Computed values

HISS gives substitutional vanadium on the tin site (6-fold site) in hexagonal Pt2Sn3 (P6_3/mmc) (with 16.7% vanadium) a density of states within about 0.4 eV of the Fermi energy of 0.363 states/eV per atom, a spin polarization P close to the Fermi level of 5.24 %, a total spin moment ms of the cell of 2.398 Bohr magnetons and a largest single-site spin moment (m_max) of 2.623 Bohr magnetons.